Calculated properties

compound; symmetry; system; method; result
rhombohedral Ta3Ti2V2C7 (tantalum titanium vanadium carbide); R-3m; (11-20) in-plane biaxial strain of +1.5%; r²SCAN; density of states within about 0.4 eV of the Fermi level 0.345 states/eV per atom
Ta2WCo9; R3m; -0.75% uniaxial strain along [11-20]; PBEsol; "density of states within about 0.4 eV of the Fermi level 0.969 states/eV per atom; energy relative to the unstrained cell 0.841 meV/atom; uniaxial stress, positive in tension -3.066 GPa"
Mn2CuNiIn8; P422; -; PW91; "density of states within about 0.4 eV of the Fermi level 0.459 states/eV per atom; spin polarisation near the Fermi level 1.03 %; largest spin moment on one atom 3.270 μB"
monoclinic CoNi2GeSi2; Pm; -; SCAN; density of states within about 0.4 eV of the Fermi level 0.240 states/eV per atom